* polar orthorhombic (Pca21) ZrO2 with Y on 18.8% of the cation sites and compensating vacancies on 4.69% of the O sites, zero stress, one Zr26Y6O61 special quasirandom structure (SQS): r²SCAN (remark: the polar phase is strongly distorted; a more distorted form of the stress-free polar phase is lower) ⟨ε^S⟩, static relative permittivity 28.7, average high-frequency dielectric constant ε∞ 4.77, static dielectric constant for E ∥ a (long axis), clamped cell 23.2, static dielectric tensor component ε22 at constant strain 27.2, εc at fixed strain (static, polar axis) 35.7
* O-deficient, Mn-doped monoclinic ZrO2 (P21/c), 3.12% of cation sites holding Mn and 1.56% of O sites empty for charge neutrality, zero stress, one Zr31MnO63 special quasirandom structure (SQS): HSE06 ⟨ε^S⟩, static relative permittivity 19.0, minimum principal static dielectric constant (clamped, constant strain) 16.3, second-largest principal static permittivity at constant strain 19.7, greatest principal value of the static relative permittivity tensor at zero strain change 21.0
* O-deficient, Sc-doped monoclinic HfO2 (P21/c), 6.25% of cation sites holding Sc and 1.56% of O sites empty for charge neutrality, epitaxial constraint: polar phase (001), biaxial strain 0%, orientation of lowest energy for this phase, 1 SQS, Hf30Sc2O63: r²SCAN (remark: not checked against measurements) ⟨ε^S⟩, static relative permittivity 17.5, clamped out-of-plane static dielectric constant with the long axis normal to the film and the 2-fold axis in-plane 15.0, average high-frequency dielectric constant ε∞ 4.54, minimum principal static dielectric constant (clamped, constant strain) 14.6, second-largest principal static permittivity at constant strain 18.8, greatest principal value of the static relative permittivity tensor at zero strain change 19.0
* polar orthorhombic (Pca21) HfO2 with Ta on 12.5% of the cation sites and N on 6.25% of the anion sites, zero stress, one Hf28Ta4O60N4 special quasirandom structure (SQS): HSE06 ⟨ε^S⟩, static relative permittivity 22.5, static dielectric constant for E ∥ a (long axis), clamped cell 19.8, static dielectric tensor component ε22 at constant strain 23.7, εc at fixed strain (static, polar axis) 24.1
* Y-doped tetragonal (P42/nmc) Hf0.5Zr0.5O2 with Y on 6.25% of cation sites and compensating vacancies on 1.56% of O sites, epitaxial constraint: polar phase (001), biaxial strain +3%, orientation of lowest energy for this phase, 1 SQS, Hf15Zr15Y2O63: r²SCAN+rVV10 (remark: this method missed its lab check; the tetragonal cell is distorted, and is tetragonal only on average) ⟨ε^S⟩, static relative permittivity 28.6, out-of-plane static dielectric constant (constant strain, c axis in plane) 28.5, minimum principal static dielectric constant (clamped, constant strain) 17.8, second-largest principal static permittivity at constant strain 28.1, greatest principal value of the static relative permittivity tensor at zero strain change 40.0
* N-doped m-HfO2 (P21/c), 3.12% of anion sites substituted, with 1.56% compensating O vacancies, pseudomorphic to the polar phase's (111) plane biaxially strained by +2%, adopting its own minimum-energy orientation, Hf32O61N2 cell: r²SCAN+rVV10 (remark: not checked against measurements) ⟨ε^S⟩, static relative permittivity 18.2, static ε^S33 in the film frame, long axis at ~55° and twofold axis at ~55° to the film normal, normal within the obtuse monoclinic angle 18.9, average high-frequency dielectric constant ε∞ 4.78, minimum principal static dielectric constant (clamped, constant strain) 15.5, second-largest principal static permittivity at constant strain 19.1, greatest principal value of the static relative permittivity tensor at zero strain change 20.1
* tetragonal (P42/nmc) ZrO2 with La on 12.5% of the cation sites and compensating vacancies on 3.12% of the O sites, clamped to the polar phase's (111) plane at 0% biaxial strain, in its own lowest orientation, one quasi-random Zr28La4O62 cell: r²SCAN (remark: the same calculation in r2SCAN+rVV10 missed its lab check; the tetragonal cell is distorted, and is tetragonal only on average) ⟨ε^S⟩, static relative permittivity 45.2, static permittivity normal to the film at fixed strain, with its fourfold axis at about 55° to the film's normal 38.9, minimum principal static dielectric constant (clamped, constant strain) 26.3, second-largest principal static permittivity at constant strain 43.1, greatest principal value of the static relative permittivity tensor at zero strain change 66.1
* RP-phase Sr5Ti4O13, (001) film at +3% biaxial strain, space group Cmc21, the ideal Ruddlesden-Popper cell's axes a ≤ b, single domain at 0 K and fixed strain: LDA (remark: the same calculation in r2SCAN+rVV10 missed its lab check; the cell is polar, so this may be a frozen ferroelectric's response) mean static dielectric constant ε0 47.4, static k value in the film thickness direction 29.2, εa(0) 56.5, total (electronic + ionic) dielectric constant along b 56.5, static dielectric tensor component εcc 29.2
* B-substituted anatase TiO2 with 2 B on the Ti sublattice and 1 vacancy on the O sublattice per 8 f.u., most stable configuration found, cell and ions fully relaxed, P1 symmetry, ideal anatase axes (a ≤ b), single-domain response at fixed strain, T = 0 K: LDA (remark: the same calculation in r2SCAN+rVV10 missed its lab check; the anatase cell is probably only metastable) mean static dielectric constant ε0 25.7, εa(0) 33.4, total (electronic + ionic) dielectric constant along b 31.5, static dielectric tensor component εcc 12.1
* Pca21-phase Hf0.5Zr0.5O2 doped with 3.12% La and 3.12% Al (cation-site basis) and containing 1.56% compensating O vacancies (O-site basis), zero stress, one Hf15Zr15LaAlO63 special quasirandom structure (SQS): r²SCAN+rVV10 ⟨ε^S⟩, static relative permittivity 23.2, static dielectric constant for E ∥ a (long axis), clamped cell 20.8, static dielectric tensor component ε22 at constant strain 23.8, εc at fixed strain (static, polar axis) 24.9
* tetragonal (P42/nmc) Hf0.5Zr0.5O2, clamped to the polar phase's (001) plane at -3% biaxial strain, in its own lowest orientation, one quasi-random Hf16Zr16O64 cell: GGA-PBEsol (remark: the same calculation in r2SCAN+rVV10 missed its lab check) ⟨ε^S⟩, static relative permittivity 46.7, zero-frequency relative permittivity along the film normal at constant strain, with the tetrad axis parallel to the normal 18.4, minimum principal static dielectric constant (clamped, constant strain) 18.4, second-largest principal static permittivity at constant strain 53.2, greatest principal value of the static relative permittivity tensor at zero strain change 68.4
* polar orthorhombic (Pca21) ZrO2 with Lu on 6.25% of the cation sites and compensating vacancies on 1.56% of the O sites, zero stress, one Zr30Lu2O63 special quasirandom structure (SQS): HSE06 ⟨ε^S⟩, static relative permittivity 24.7, static dielectric constant for E ∥ a (long axis), clamped cell 20.7, static dielectric tensor component ε22 at constant strain 26.0, εc at fixed strain (static, polar axis) 27.3
* polar orthorhombic (Pca21) HfO2 with Ca on 3.12% of the cation sites and compensating vacancies on 1.56% of the O sites, (111) film at +3% biaxial strain, one quasi-random Hf31CaO63 cell: r²SCAN (remark: not checked against measurements) ⟨ε^S⟩, static relative permittivity 27.5, out-of-plane static dielectric constant at fixed strain 24.8, average high-frequency dielectric constant ε∞ 4.61, static dielectric constant for E ∥ a (long axis), clamped cell 20.8, static dielectric tensor component ε22 at constant strain 29.2, εc at fixed strain (static, polar axis) 32.4
* perovskite GdScO3, (001) film at -2% biaxial strain, space group P21/m, pseudocubic axes a ≤ b, single domain at 0 K and fixed strain: r²SCAN+rVV10 with PBEsol's Born charges and ε∞ (remark: not checked against measurements) mean static dielectric constant ε0 24.0, static k value in the film thickness direction 26.5, εa(0) 20.2, total (electronic + ionic) dielectric constant along b 25.5, static dielectric tensor component εcc 26.4
* polar orthorhombic (Pca21) Hf0.5Zr0.5O2 with La on 6.25% of the cation sites and compensating vacancies on 1.56% of the O sites, (111) thin film under +3% biaxial strain, one quasirandom Hf15Zr15La2O63 supercell: LDA (remark: not checked against measurements) ⟨ε^S⟩, static relative permittivity 31.9, out-of-plane static dielectric constant at fixed strain 30.6, average high-frequency dielectric constant ε∞ 5.27, static dielectric constant for E ∥ a (long axis), clamped cell 23.6, static dielectric tensor component ε22 at constant strain 30.9, εc at fixed strain (static, polar axis) 41.2
* polar orthorhombic (Pca21) Hf0.5Zr0.5O2 with Y on 12.5% of the cation sites and compensating vacancies on 3.12% of the O sites, (111) film at 0% biaxial strain, one quasi-random Hf14Zr14Y4O62 cell: GGA-PBEsol (remark: not checked against measurements) ⟨ε^S⟩, static relative permittivity 26.0, out-of-plane static dielectric constant at fixed strain 25.4, average high-frequency dielectric constant ε∞ 5.14, static dielectric constant for E ∥ a (long axis), clamped cell 21.8, static dielectric tensor component ε22 at constant strain 26.2, εc at fixed strain (static, polar axis) 29.9